DFT results

Q: What does r2SCAN give for Nb<sub>6</sub>Mo<sub>5</sub>Co in Immm?
A: The worst-axis ρ<sub>0λ</sub> is 15.5 ×10⁻¹⁶ Ω m².